## ordered Cs0.25K0.75Cl (#65), +4.5% isotropic strain within the (010) plane
HSE results
theoretical band-gap energy: 6.0 eV

## InSeF (C2/m)
SevenNet-l3i5+D3(BJ) (machine-learned potential) results
remark: without LO-TO splitting
highest-frequency Γ mode without LO–TO splitting: 337 cm^-1

## TaV2CN2 (Cm)
PET-OMat-S (machine-learned potential) results
bulk modulus B: 314 GPa

## Ba4Hf3O10 (#139), 8 GPa
r²SCAN results
static εr: 26